Computed values

Calculations on substitutional Be on the Al site next to substitutional Mg on the Al site (Be_Al–Mg_Al) in wurtzite aluminum nitride (P6_3mc) (charge 0, spin 1, about C1 symmetry, nucleus: Al with 4 N at 1.87 to 1.90 Å, 1.88 Å from the atom with the most spin) with HSE (remark: the isotropic part lacks core polarization) yield a smallest-magnitude principal component of A(²⁷Al) of -12.9 MHz, an intermediate-magnitude principal component of A(²⁷Al) of -14.4 MHz and a largest-magnitude principal value of the ²⁷Al hyperfine tensor of -14.6 MHz.